Computed values

DFT-HSE06 run on oxygen vacancy in amorphous InGaZnO4 (cooling rate 3 K/ps) (remark: a learned potential made the glass; not checked against measurements) finished: σ(E_m) for long-range migration from the deepest site, over samples, q = +2 = 0.25 eV